Calculated properties

With PET-MAD-S 1.6 (machine-learned potential), we obtain for WPd2Au (R-3m) an elastic modulus C44 of 38.67 GPa, a νH of 0.366, a longitudinal sound speed in the polycrystalline material of 3.868 km/s, a vt (polycrystal) of 1.778 km/s and a ΘD (elastic) of 237.9 K.

With MACE-MPA-0 (machine-learned potential), we obtain for FeCo₅Zn₂ (I4/mmm) an elastic modulus C44 of 128.4 GPa, a νH of 0.328, a longitudinal sound speed in the polycrystalline material of 5.611 km/s, a vt (polycrystal) of 2.841 km/s and a ΘD (elastic) of 416.4 K.

Calculations on Cs₂N₃I (P4/mbm) with SevenNet-0 (machine-learned potential) yield an elastic modulus C44 of 3.84 GPa, a νH of 0.242, a longitudinal sound speed in the polycrystalline material of 2.064 km/s, a vt (polycrystal) of 1.204 km/s and a ΘD (elastic) of 124.5 K.

Calculations on RhCoInAl (F4̄3m) with vdW-DF3-opt1 yield an elastic modulus C44 of 71.31 GPa, a νH of 0.379, a longitudinal sound speed in the polycrystalline material of 5.169 km/s, a vt (polycrystal) of 2.282 km/s and a ΘD (elastic) of 317.7 K.

With r2SCAN, we obtain for RuCuP (F-43m) (on the lattice of RuPtP) an elastic modulus C44 of 54.45 GPa, a νH of 0.332, a longitudinal sound speed in the polycrystalline material of 5.307 km/s, a vt (polycrystal) of 2.663 km/s and a ΘD (elastic) of 365.2 K.

Calculations on Mn₅Fe₂Ni₇ (P4/mmm) with SevenNet-l3i5 (machine-learned potential) (remark: doubtful: the cell is unstable against strain in DFT) yield an elastic modulus C44 of 111.8 GPa and a νH of 0.367.

Calculations on CaAuZn₂Ga (I4mm) (lattice fixed to that of SrAuZn₂Ga) with PET-OMat-S (machine-learned potential) yield an elastic modulus C44 of 15.39 GPa, a νH of 0.358, a longitudinal sound speed in the polycrystalline material of 3.188 km/s, a vt (polycrystal) of 1.498 km/s and a ΘD (elastic) of 180.6 K.

Calculations on CoPtNi2Al4 (P4mm) with PBEsol yield an elastic modulus C44 of 118.5 GPa, a νH of 0.338, a longitudinal sound speed in the polycrystalline material of 5.790 km/s, a vt (polycrystal) of 2.863 km/s and a ΘD (elastic) of 414.8 K.

With MACE-MPA-0 (machine-learned potential), we obtain for Y5BSe4 (I4/m) an elastic modulus C44 of 35.78 GPa, a νH of 0.241, a longitudinal sound speed in the polycrystalline material of 4.926 km/s, a vt (polycrystal) of 2.877 km/s and a ΘD (elastic) of 332.5 K.

Calculations on Ti₂Mg₅ (R3̄m) with EAM (force field) yield an elastic modulus C44 of 15.80 GPa, a νH of 0.323, a longitudinal sound speed in the polycrystalline material of 5.726 km/s, a vt (polycrystal) of 2.929 km/s and a ΘD (elastic) of 353.2 K.

With MACE-MPA-0 (machine-learned potential), we obtain for Ti₃Cr₂ (R3̄m) an elastic modulus C44 of 51.66 GPa, a νH of 0.345, a longitudinal sound speed in the polycrystalline material of 5.847 km/s, a vt (polycrystal) of 2.847 km/s and a ΘD (elastic) of 390.1 K.

Calculations on Rb₂I₃BrF₂ (I4mm) with N12 yield an elastic modulus C44 of -0.90 GPa.

With EAM (force field), we obtain for FeNi₂Au (R3̄m) an elastic modulus C44 of 37.31 GPa, a νH of 0.378, a longitudinal sound speed in the polycrystalline material of 3.886 km/s, a vt (polycrystal) of 1.720 km/s and a ΘD (elastic) of 246.2 K.

With PET-OMat-S (machine-learned potential), we obtain for Rb₃VSeTe₃ (R3m) (lattice fixed to that of Rb₃NbSeTe₃) an elastic modulus C44 of 6.61 GPa, a νH of 0.254, a longitudinal sound speed in the polycrystalline material of 2.139 km/s, a vt (polycrystal) of 1.228 km/s and a ΘD (elastic) of 115.3 K.

Calculations on Nb4Sn4BiSb3 (I4mm) with PET-OMat-S (machine-learned potential) yield an elastic modulus C44 of 67.00 GPa, a νH of 0.247, a longitudinal sound speed in the polycrystalline material of 4.588 km/s, a vt (polycrystal) of 2.658 km/s and a ΘD (elastic) of 310.7 K.

With PET-MAD-S 1.6 (machine-learned potential), we obtain for Ba₂ZnSeO₆ (R3̄m) an elastic modulus C44 of 50.32 GPa, a νH of 0.273, a longitudinal sound speed in the polycrystalline material of 5.554 km/s, a vt (polycrystal) of 3.102 km/s and a ΘD (elastic) of 435.3 K.

With SevenNet-0 (machine-learned potential), we obtain for RePt6Zn (P4/mmm) an elastic modulus C44 of 58.90 GPa, a νH of 0.412, a longitudinal sound speed in the polycrystalline material of 4.025 km/s, a vt (polycrystal) of 1.558 km/s and a ΘD (elastic) of 211.9 K.

Calculations on Pt4AgZn3 (I4/mmm) with SevenNet-l3i5 (machine-learned potential) yield an elastic modulus C44 of 48.28 GPa, a νH of 0.392, a longitudinal sound speed in the polycrystalline material of 4.005 km/s, a vt (polycrystal) of 1.688 km/s and a ΘD (elastic) of 229.4 K.

Calculations on Mn4GeTe5 (R-3m) with PET-OMat-S (machine-learned potential) (remark: not the ground state) yield an elastic modulus C44 of 31.66 GPa, a νH of 0.259, a longitudinal sound speed in the polycrystalline material of 3.516 km/s, a vt (polycrystal) of 2.005 km/s and a ΘD (elastic) of 227.3 K.

Calculations on LaAu₂PdGa₂ (P3̄m1) with PET-OMat-S (machine-learned potential) yield an elastic modulus C44 of 22.18 GPa, a νH of 0.389, a longitudinal sound speed in the polycrystalline material of 3.314 km/s, a vt (polycrystal) of 1.411 km/s and a ΘD (elastic) of 174.3 K.

Calculations on In₂CN₂O₂ (P3̄m1) with SevenNet-l3i5 (machine-learned potential) yield an elastic modulus C44 of 18.63 GPa, a νH of 0.432, a longitudinal sound speed in the polycrystalline material of 4.840 km/s, a vt (polycrystal) of 1.671 km/s and a ΘD (elastic) of 240.3 K.

Calculations on Ca₃SO₆ (R3̄) with MACE-MPA-0 (machine-learned potential) yield an elastic modulus C44 of 57.27 GPa, a νH of 0.291, a longitudinal sound speed in the polycrystalline material of 7.714 km/s, a vt (polycrystal) of 4.185 km/s and a ΘD (elastic) of 613.3 K.

Calculations on Pd₃AgSn₂Sb₆ (R3̄) with MACE-MPA-0 (machine-learned potential) yield an elastic modulus C44 of 14.38 GPa, a νH of 0.401, a longitudinal sound speed in the polycrystalline material of 3.284 km/s, a vt (polycrystal) of 1.333 km/s and a ΘD (elastic) of 154.8 K.

With PET-MAD-S 1.6 (machine-learned potential), we obtain for RbLiHfF₆ (P312) (lattice fixed to that of RbLiTiF₆) an elastic modulus C44 of 19.50 GPa, a νH of 0.346, a longitudinal sound speed in the polycrystalline material of 3.711 km/s, a vt (polycrystal) of 1.802 km/s and a ΘD (elastic) of 240.2 K.

With MACE-MPA-0 (machine-learned potential), we obtain for PtIrCu2Al6 (P3m1) an elastic modulus C44 of 65.17 GPa, a νH of 0.281, a longitudinal sound speed in the polycrystalline material of 5.594 km/s, a vt (polycrystal) of 3.089 km/s and a ΘD (elastic) of 411.3 K.

Calculations on Ti₂Ir₃Ru₃ (P3̄m1) with MACE-MPA-0 (machine-learned potential) yield an elastic modulus C44 of 75.39 GPa, a νH of 0.335, a longitudinal sound speed in the polycrystalline material of 5.298 km/s, a vt (polycrystal) of 2.641 km/s and a ΘD (elastic) of 363.4 K.

With MACE-MPA-0 (machine-learned potential), we obtain for TiHfIn (P4/nmm) an elastic modulus C44 of 11.14 GPa and a νH of 0.386.

With SevenNet-l3i5 (machine-learned potential), we obtain for MnNi2Al3 (P4/mmm) (remark: not the ground state) an elastic modulus C44 of 91.01 GPa, a νH of 0.339, a longitudinal sound speed in the polycrystalline material of 6.735 km/s, a vt (polycrystal) of 3.327 km/s and a ΘD (elastic) of 480.6 K.

With PET-OMat-S (machine-learned potential), we obtain for LaIr₂Ga₂ (P4/nmm) an elastic modulus C44 of 26.43 GPa, a νH of 0.389, a longitudinal sound speed in the polycrystalline material of 3.885 km/s, a vt (polycrystal) of 1.659 km/s and a ΘD (elastic) of 208.1 K.

Calculations on BaCaIr3Rh (R-3m) with PET-MAD-S 1.6 (machine-learned potential) yield an elastic modulus C44 of 42.36 GPa, a νH of 0.359, a longitudinal sound speed in the polycrystalline material of 3.907 km/s, a vt (polycrystal) of 1.832 km/s and a ΘD (elastic) of 229.6 K.

With SevenNet-l3i5 (machine-learned potential), we obtain for CrFe2Ni9 (P4/mmm) an elastic modulus C44 of 107.3 GPa, a νH of 0.321, a longitudinal sound speed in the polycrystalline material of 5.928 km/s, a vt (polycrystal) of 3.046 km/s and a ΘD (elastic) of 455.3 K.

With PET-MAD-S 1.6 (machine-learned potential), we obtain for ordered PbGe₀.₂Sn₀.₈ (R3m) an elastic modulus C44 of 13.40 GPa, a νH of 0.325, a longitudinal sound speed in the polycrystalline material of 2.858 km/s, a vt (polycrystal) of 1.457 km/s and a ΘD (elastic) of 145.6 K.